TaPd (space group P4/nmm), Mg_Pd defect, 1 in 16 / DFT-PBEsol / substitution energy: 1.51 eV
perovskite calcium metaplumbate(100) surface, 11.8 Å film / r²SCAN+rVV10 / theoretical band gap: 0.97 eV
TlInTiF6 (space group Cm) / SG4 / theoretical widest gap near the Fermi level: 3.013 eV / theoretical gap between filled and empty levels: 3.013 eV
ordered MgAg2Sn0.5Ge0.5Se4 (space group C2) / PET-MAD-S 1.6 (machine-learned potential) / volume: 26.6 Å³ per atom